Computed values

- Bi2MgO6 (space group P42/mnm), (201) surface, ending in O over Bi, O, O and Mg, from the bulk band edges: DFT (r2SCAN) ionisation energy 6.39 eV
- orthorhombic magnesium cadmium zinc selenide Mg2CdZn2Se5 (space group Imm2, #44), (010) surface, outermost layer ZnSe, subsurface MgSe, from the bulk band edges: r2SCAN+rVV10 ionisation energy 6.21 eV
- AgScSnS4 (space group Imma), (001) surface, ending in Ag over 2 S, from the bulk band edges: hybrid DFT (HSE06) ionisation energy 5.98 eV
- orthorhombic barium manganese tantalum oxide Ba4MnTaO8 (space group Cmmm, #65), (010) surface, outermost layer Ba2O2, subsurface MnTaO4, from the bulk band edges: hybrid DFT (HSE06) ionisation energy 3.04 eV
- orthorhombic Ag2HgSiS4 (space group Pmn2_1, #31), (110) surface, outermost layer Hg, subsurface S, from the bulk band edges: hybrid DFT (HSE06) ionisation energy 5.99 eV
- Hf2ON2 (space group I4/mmm), (112) surface, ending in Hf over ON2, from the bulk band edges: hybrid DFT (HSE06) ionisation energy 3.17 eV
- rhombohedral strontium nickel oxide Sr3Ni2O6 (space group R-3c, #167), (11-20) surface, outermost layer 2 Sr, subsurface 2 O, from the bulk band edges: r2SCAN+U ionisation energy 3.39 eV
- orthorhombic ZnSeO3 (space group Pbca, #61), (010) surface, outermost layer O, subsurface ZnO, from the bulk band edges: DFT (r2SCAN) ionisation energy 7.14 eV
- tetragonal Nb2RuPdSn2 intermetallic (space group I-42d, #122), (001) surface, outermost layer half a plane of RuPd, subsurface Nb2Sn2, from the bulk band edges: hybrid DFT (HSE06) ionisation energy 4.68 eV
- Al4SbAs3 (space group P-43m), (100) surface, ending in half a plane of Al over 2 As, from the bulk band edges: hybrid DFT (HSE06) ionisation energy 5.85 eV
- ZnBe3Te4 (space group P-43m), (100) surface, ending in half a plane of Be over 2 Te, from the bulk band edges: DFT (r2SCAN) ionisation energy 5.21 eV
- monoclinic chromium telluride CrTe3 (space group P2_1/c, #14), (100) surface, outermost layer Te, subsurface 2 Te, from the bulk band edges: r2SCAN+rVV10 ionisation energy 5.21 eV